Simulation summary

With r2SCAN+rVV10, we obtain for orthorhombic Fe2SBr2 (#62) a theoretical E_g (direct) of 1.05 eV.

Calculations on orthorhombic HfRuTaO7 (#71) with r2SCAN+rVV10 yield a cell volume per atom of 12.8 Å³/atom.

Calculations on Na12Co4O(CO3)8Cl3 (P-1) with r2SCAN+U yield a cell volume per atom of 12.9 Å³/atom.

Calculations on tetragonal HgGeSb2 (#122) with DFT (r2SCAN) yield a magnetization M of 0.00 μB/atom.

With r2SCAN+rVV10, we obtain for ScAlMo2Sb2O12 (Cmmm) a cell volume per atom of 10.9 Å³/atom.

Calculations on orthorhombic CoPd2TlH (#47) with DFT (r2SCAN) yield a maximum atomic magnetic moment μ_max of 1.70 Bohr magnetons, a magnetisation μ_0M of 0.00 T, a Fermi-level spin polarization magnitude of 0.00 % and an energy of the lowest non-ferromagnetic order relative to the ferromagnetic state of -79 meV per magnetic atom.

Calculations on hexagonal CoPt3 (#194) with DFT (r2SCAN) yield a theoretical band gap of 0.00 eV.

Calculations on rhombohedral ZrNb2Fe4Co (#160) (double counting: fixed, bands: pbesol, kelvin: 600) with PBEsol+DMFT at 600 K with a fixed double counting yield a magnetic-ion PDOS normalized to the total DOS at the poorer DMFT gap edge (0 when the gap is absent or determined by a wide band) of 0.00 %.

With DFT-PBEsol, we obtain for tetragonal CoZn2Sn (212) (#136) (NM calculation) a surface energy σ of 1.23 J/m².

Calculations on hexagonal Cr5Si3 with DFT (r2SCAN) yield a mass density of 5.72 g/cm3, an energy above the convex hull of competing phases of -23 meV per atom, an E_coh per atom of 4.15 eV atom⁻¹ and a total density of states (TDOS) at E_F of 0.52 per eV per atom. Experiment gives Cr5Si3 (P63/mcm) a density of 5.71 g/cm³ (hexagonal, stabilized by C, N or O).

With DFT (r2SCAN), we obtain for K3Na2Hf3Ti4Te14 (P-3m1) a formation energy from the elements of -1.01 eV atom⁻¹.

With the RPA on formation and cohesion (on r2SCAN's orbitals), we obtain for Ti3AlN (Cmcm) (remark: from hcp Ti) a RPA energy of formation ΔE_f of -0.99 eV atom⁻¹.

With r2SCAN+rVV10, we obtain for NbCo3P2 (P21/m) a cell volume per atom of 11.6 Å³/atom.

Calculations on tetragonal Sr2CuNiCoFeN4 (#99) with DFT (r2SCAN) yield a cell volume per atom of 13.8 Å³/atom.

With DFT (r2SCAN), we obtain for hexagonal La5Si3O (#193) a mass density of 5.67 g/cm3, an E_coh per atom of 5.31 eV atom⁻¹ and a total density of states (TDOS) at E_F of 0.515 per eV per atom.

With DFT (r2SCAN), we obtain for orthorhombic LiInTh2N4 (#65) a magnetization M of 0.00 μB/atom.

Calculations on cubic LiHgIn3Bi4 (#215) with r2SCAN+rVV10 yield a magnetization M of 0.00 μB/atom.

Calculations on Ba2MoO4 (I4/mmm) with DFT (r2SCAN) yield a cell volume per atom of 15.7 Å³/atom.

With r2SCAN+U, we obtain for monoclinic Nb2VO4 (#12) a formation energy from the elements of -2.47 eV atom⁻¹.

Calculations on epsilon-TiO with r2SCAN+U yield a mass density of 5.06 g/cm3 and a total density of states (TDOS) at E_F of 0.101 per eV per atom. Experimentally, TiO (cubic, Fm-3m) has a density of 4.95 g/cm³ (298 K).

With DFT (r2SCAN), we obtain for hexagonal Ti2GaB2 (#187) a mass density of 5.25 g/cm3, an energy above the convex hull of competing phases of 17 meV per atom, an E_coh per atom of 5.78 eV atom⁻¹ and a total density of states (TDOS) at E_F of 0.30 per eV per atom.

With r2SCAN+U, we obtain for orthorhombic NiGeWO6 (#30) a cell volume per atom of 10.1 Å³/atom.

With hybrid DFT (HSE06), we obtain for monoclinic K2CoO3 (#12) a theoretical E_g (direct) of 3.09 eV.

With hybrid DFT (HSE06), we obtain for tetragonal Be4As2S (#119) a theoretical band gap of 1.49 eV.

With r2SCAN+U, we obtain for triclinic Cu3NiO5 (#2) a cell volume per atom of 10.6 Å³/atom.

Calculations on monoclinic Ba2CuZrN3 (#14) with r2SCAN+rVV10 yield a magnetization M of 0.00 μB/atom.

With DFT (r2SCAN), we obtain for orthorhombic TiFeSi (#62) a maximum atomic magnetic moment μ_max of 2.21 Bohr magnetons, a magnetisation μ_0M of 0.58 T, a Fermi-level spin polarization magnitude of 48 % and an energy of the lowest non-ferromagnetic order relative to the ferromagnetic state of 23 meV per magnetic atom.

Calculations on hexagonal Co3Ni4B3 (#186) with DFT-PBEsol yield a mass density of 8.33 g/cm3, an energy above the convex hull of competing phases of 54 meV per atom and a total density of states (TDOS) at E_F of 0.55 per eV per atom.

Calculations on orthorhombic MnFeGeO4 (#62) with r2SCAN+U+rVV10 yield a maximum atomic magnetic moment μ_max of 4.20 Bohr magnetons, a magnetisation μ_0M of 0.00 T and an energy of the lowest non-ferromagnetic order relative to the ferromagnetic state of -22 meV per magnetic atom.

With r2SCAN+rVV10, we obtain for LiMnAs (P4/nmm) a bulk modulus K of 58 GPa.

With r2SCAN+rVV10, we obtain for hexagonal CoIr2S5 (#194) a cell volume per atom of 16.2 Å³/atom.

Calculations on tetragonal ordered ZnTe0.5S0.5 (#92) with r2SCAN+rVV10 yield a cell volume per atom of 24.5 Å³/atom.